Computed values

| compound | symmetry | theory | remark | result |
|---|---|---|---|---|
| ReIn | P6/mmm | SevenNet-0 (machine-learned potential) | - | elastic constant C44 17.36 GPa; Poisson's ratio (Hill average) 0.452; longitudinal speed of sound in a polycrystal 3.659 km/s; transverse speed of sound in a polycrystal 1.086 km/s; elastic Debye temperature 131.9 K |
| Mg2ZrPt3 | P4/mmm | MACE-MPA-0 (machine-learned potential) | - | elastic constant C44 73.42 GPa; Poisson's ratio (Hill average) 0.381; longitudinal speed of sound in a polycrystal 3.546 km/s; transverse speed of sound in a polycrystal 1.554 km/s; elastic Debye temperature 203.5 K |
| Ga5AlN2P4 | P3m1 | PET-OMat-S (machine-learned potential) | - | elastic constant C44 46.59 GPa; Poisson's ratio (Hill average) 0.261; Vickers hardness (empirical estimate) 7.561 GPa; longitudinal speed of sound in a polycrystal 6.134 km/s; transverse speed of sound in a polycrystal 3.488 km/s; elastic Debye temperature 442.7 K |
| LiScAuAl | F-43m | HSE12s | - | elastic constant C44 93.00 GPa; Poisson's ratio (Hill average) 0.224; longitudinal speed of sound in a polycrystal 5.166 km/s; transverse speed of sound in a polycrystal 3.080 km/s; elastic Debye temperature 399.2 K |
| HgPAs | R3m | DFT (PBEsol) | - | elastic constant C44 3.59 GPa; Poisson's ratio (Hill average) 0.289 |
| AgIn2AsS2 | I-4m2 | DFT (PBEsol) | - | elastic constant C44 23.50 GPa; Poisson's ratio (Hill average) 0.359; longitudinal speed of sound in a polycrystal 4.031 km/s; transverse speed of sound in a polycrystal 1.892 km/s; elastic Debye temperature 216.0 K |
| CaRh2GaGe | I4mm | PET-OMat-S (machine-learned potential) | - | elastic constant C44 40.83 GPa; Poisson's ratio (Hill average) 0.298; longitudinal speed of sound in a polycrystal 4.681 km/s; transverse speed of sound in a polycrystal 2.510 km/s; elastic Debye temperature 315.5 K |
| BaMg6Al2 | P4/mmm | PET-MAD-S 1.6 (machine-learned potential) | - | elastic constant C44 36.16 GPa; Poisson's ratio (Hill average) 0.252; longitudinal speed of sound in a polycrystal 5.168 km/s; transverse speed of sound in a polycrystal 2.977 km/s; elastic Debye temperature 335.8 K |
| CoPtGe | F-43m | DFT (PBEsol) | - | elastic constant C44 48.29 GPa; Poisson's ratio (Hill average) 0.370; longitudinal speed of sound in a polycrystal 4.691 km/s; transverse speed of sound in a polycrystal 2.133 km/s; elastic Debye temperature 293.1 K |
| TiCuCoAl | F-43m | HSE06 hybrid DFT | doubtful: a missing or small moment may come from starting with too little spin, or none | elastic constant C44 100.3 GPa |
| Ga5Sc3N8 | P3m1 | PET-OMAD-S (machine-learned potential) | - | elastic constant C44 51.82 GPa; Poisson's ratio (Hill average) 0.318; longitudinal speed of sound in a polycrystal 7.059 km/s; transverse speed of sound in a polycrystal 3.644 km/s; elastic Debye temperature 524.6 K |
| MgLuCuP2 | P3m1 | PET-MAD-S 1.6 (machine-learned potential) | - | elastic constant C44 43.66 GPa; Poisson's ratio (Hill average) 0.234; longitudinal speed of sound in a polycrystal 4.699 km/s; transverse speed of sound in a polycrystal 2.768 km/s; elastic Debye temperature 346.1 K |